DFT results

At the r²SCAN+rVV10 level, SrHBr₃ [Pna2₁] shows a formation energy of -1.5 eV/atom. At the r²SCAN level, CaTiPd6 [P4/mmm] shows an electrons per atom (filled shells, Ti 3d) of 2.6, a band centre from the Fermi level (filled shells, Ti 3d) of -2.57 eV, an electrons per atom (filled shells, Pd 4d) of 9.4 and a band centre from the Fermi level (filled shells, Pd 4d) of -2.68 eV. At the r²SCAN level, Mg₃PdSn [Pmma] shows a colour CIELAB (L*) of 87, a colour CIELAB (a*) of 0.00, a colour CIELAB (b*) of -1 and a colour CIELAB (C*) of 1. At the r²SCAN level, FeIrZn [Cmcm] shows a mean Bader basin volume (Fe) of 10.1 Å³, a mean Bader basin volume (Ir) of 18.4 Å³ and a mean Bader basin volume (Zn) of 11.4 Å³. At the r²SCAN+U level, Sr₂BiCoO₆ [I4/m] shows an electron effective mass of 0.53 m_e. According to r²SCAN+rVV10, Cs₄GeCl₆ [R3̄c] has a computed least direct gap of 4.05 eV. At the r²SCAN level, BaNbF₆ [R3̄m] shows a formation energy of -3.7 eV/atom. According to r²SCAN, Ca₃C₃Te [P6̄m2] has a mean Bader charge (Ca) of 1.47 e, a mean Bader charge (C) of -0.99 e and a mean Bader charge (Te) of -1.43 e. At the r²SCAN+U level, Rb2U3NpO12 [C2/m] shows a formation energy of -3.1 eV/atom. At the r²SCAN level, Ba₅Er₈Zn₄O₂₁ [I4/m] shows a mean Bader basin volume (Ba) of 22.7 Å³, a mean Bader basin volume (Er) of 12.3 Å³, a mean Bader basin volume (Zn) of 9.3 Å³ and a mean Bader basin volume (O) of 13.2 Å³. At the r²SCAN level, Pd2PtBi2 [R-3m] shows a nearest neighbours (Pd–Bi) of 2.75 Å, a nearest neighbours (Pd–Pd) of 2.75 Å and a nearest neighbours (Pd–Pt) of 2.84 Å. According to r²SCAN+U+rVV10 shifted to the HSE06 gap, RbNaFeCl₄ [P2₁] has an onset of direct absorption at 1 per μm of 4.03 eV, a computed onset above band gap of 0.27 eV, an onset of direct absorption at 10 per μm of 5.50 eV, a direct absorption at 589 nm of 0.00 per μm and an efficiency of an ideal solar cell 0.5 μm thick by direct absorption of 0.0 %. According to r²SCAN, NbRu₆Al₅ [Immm] has a plasma frequency of 4.11 eV, a rms Fermi velocity of 3.69 ×10⁵ m/s, a resistivity times mean free path of 12.2 ×10⁻¹⁶ Ω m², a lowest plasma frequency of 3.38 eV, a highest plasma frequency of 4.52 eV and a resistivity times mean free path along best axis of 10.8 ×10⁻¹⁶ Ω m². According to r²SCAN+rVV10, Cs₂CuMnSe₄ [Fddd] has a mean Bader charge (Cs) of 0.80 e, a mean Bader charge (Cu) of 0.43 e, a mean Bader charge (Mn) of 1.01 e and a mean Bader charge (Se) of -0.76 e. At the r²SCAN level, SrRhF₆ [R3̄] shows a nearest neighbours (Rh–F) of 1.91 Å and a nearest neighbours (Sr–F) of 2.44 Å. According to r²SCAN, Sc4ZnGeC2 [P-6m2] has a unscreened plasma energy of free electrons of 3.87 eV, a least unscreened plasma energy over polarisations of 0.70 eV, a lowest plasmon of 13.09 eV, a plasmonic quality −ε1/ε2 at 633 nm of 0.03, a sunlight absorbed by an opaque piece of 48 % and a daylight through a 10 nm film of 32 %.